With r²SCAN, we obtain for the PdY (010) surface in Cmcm (remark: on (010), C next to Y, H to Pd and Y) a barrier to splitting adsorbed CH4 in r2SCAN of 0.85 eV, a barrier to splitting gaseous CH4 in r2SCAN of 0.713 eV and an energy of CH4's fragments side by side in r2SCAN of -0.32 eV.

With r²SCAN, we obtain for the BaCu2GeS4 (10-14) surface in P3_121 (remark: on (10−14), C next to Cu, H to Cu and S) a barrier to splitting adsorbed CH4 in r2SCAN of 1.63 eV, a barrier to splitting gaseous CH4 in r2SCAN of 1.438 eV and a transition-state energy for splitting CH4 in r2SCAN of 1.44 eV.

Calculations on the (0001) surface of Hf2Al4C5 in R-3m with r²SCAN (remark: on (0001), C next to Al, H to Al and C) yield a barrier to splitting adsorbed CH4 in r2SCAN of 1.38 eV, a barrier to splitting gaseous CH4 in r2SCAN of 1.318 eV and a transition-state energy for splitting CH4 in r2SCAN of 1.32 eV.

With r²SCAN, we obtain for the (001) surface of CaCu2In in Pmma (remark: on (001), C next to Ca, H to Ca and In) a barrier to splitting adsorbed CH4 in r2SCAN of 1.52 eV, a barrier to splitting gaseous CH4 in r2SCAN of 1.413 eV and a transition-state energy for splitting CH4 in r2SCAN of 1.41 eV.

With r²SCAN, we obtain for the OSiTi3 (130) surface in Cmcm (remark: on (130), next to Ti) a barrier to splitting adsorbed CH4 in r2SCAN of 0.56 eV, a barrier to splitting gaseous CH4 in r2SCAN of 0.43 eV, an energy of CH4's fragments side by side in r2SCAN of -0.61 eV and a transition-state energy for splitting CH4 in r2SCAN of 0.43 eV.

Calculations on the (0001) surface of Tb3Fe2Ni7 in R-3m with r²SCAN (remark: on (0001), C next to Ni and Tb, H to Ni) yield a barrier to splitting adsorbed CH4 in r2SCAN of 0.37 eV, a barrier to splitting gaseous CH4 in r2SCAN of 0.215 eV and a transition-state energy for splitting CH4 in r2SCAN of 0.21 eV.

With r²SCAN, we obtain for the (221) surface of LaMg4Sn2 in P42/mnm (remark: on (221), next to La) a barrier to splitting adsorbed CH4 in r2SCAN of 1.18 eV, a barrier to splitting gaseous CH4 in r2SCAN of 0.903 eV and a transition-state energy for splitting CH4 in r2SCAN of 0.90 eV.

With r²SCAN, we obtain for the GaInTe3 (010) surface in Cc (remark: on (010), C next to In, H to Te) a barrier to splitting adsorbed CH4 in r2SCAN of 1.86 eV, a barrier to splitting gaseous CH4 in r2SCAN of 1.726 eV, an energy of CH4's fragments side by side in r2SCAN of 0.75 eV and a transition-state energy for splitting CH4 in r2SCAN of 1.73 eV.

With r²SCAN, we obtain for the B2 GdRh (110) surface (remark: on (110), C next to Gd, H to Gd and Rh) a barrier to splitting adsorbed CH4 in r2SCAN of 0.73 eV, a barrier to splitting gaseous CH4 in r2SCAN of 0.584 eV and a transition-state energy for splitting CH4 in r2SCAN of 0.58 eV.

Calculations on the Ba2In3Pt (20-1) surface in Cm with r²SCAN (remark: on the first side of (20−1), C next to Ba, H to Ba and Pt) yield a barrier to splitting adsorbed CH4 in r2SCAN of 0.87 eV, a barrier to splitting gaseous CH4 in r2SCAN of 0.766 eV and a transition-state energy for splitting CH4 in r2SCAN of 0.77 eV.

With r²SCAN, we obtain for the CdCu2Se4Si (001) surface in I-42m (remark: on (001), next to Cu) a barrier to splitting adsorbed CH4 in r2SCAN of 2.15 eV, a barrier to splitting gaseous CH4 in r2SCAN of 2.076 eV and a transition-state energy for splitting CH4 in r2SCAN of 2.08 eV.

With r²SCAN, we obtain for the AlEr2Rh2 (001) surface in Immm (remark: on (001), C next to Er, H to Er and Rh) a barrier to splitting adsorbed CH4 in r2SCAN of 1.04 eV, a barrier to splitting gaseous CH4 in r2SCAN of 0.915 eV, an energy of CH4's fragments side by side in r2SCAN of 0.03 eV and a transition-state energy for splitting CH4 in r2SCAN of 0.92 eV.